r2SCAN-D4//ωB97X-D3(BJ) gives the gas-phase dissociative electron attachment e⁻ + Sb(NH2)2 → Sb(NH2)⁻ + NH2 (remark: not checked against measurements) a minimum energy thermochemically required for the reaction at 0 K of 1.58 eV.